First-principles data

Formula  Case  Functional  Remark  Reaction energy from the separated reactants to the adsorbed products [eV]  Energy of the separated products relative to the separated reactants [eV]
amorphous SiO2 surface bearing 4.1 OH groups per nm²  reaction [C5H9O2]* + Ru(tmm)(CO)3 → [C5H9O2]Ru(tmm)(CO)2* + CO (Ru(tmm)(CO)3 = tricarbonyl(trimethylenemethane)ruthenium) at a full inhibitor layer of pivalic acid (bound by tBuCOOH + OH* → C5H9O2* + H2O; 2.8 per nm²), less one molecule per cell,, 1.45 nm² cell  rev-vdW-DF2//r2SCAN+rVV10  not checked against measurements; one patch of a glass that a learned potential made; the slab has a lower form  0.91  1.07